Within rev-vdW-DF2, the TaN(10-11) surface reaction TaNBr4* → TaNBr3* + Br* (ε phase, N-terminated slab) is found to have a Ta-Br bond length in the transition state (breaking bond) of 3.39 Å, a TS imaginary mode frequency with a frozen slab (absolute value) of 43 1/cm, a net charge on the adsorbate at the saddle point (Bader partitioning) of -1.66 e and a change in forward activation energy on including zero-point energy of -0.01 eV.